{"formula": "alpha-alumina", "sg": "R-3c", "case": "interstitial oxygen next to lanthanum at the aluminum position, charge -1, spin 1/2, about C1 symmetry, nucleus: Al with 6 O at 1.80 to 2.05 Å, 2.41 Å from the atom with the most spin", "xc": "PBEsol on HSE06 geometries", "remark": "this charge is never the stable one", "quadrupole coupling eQVzz/h of ²⁷Al [MHz]": -6.51, "net spin on the atom (in its Voronoi cell) [electrons]": -0.004}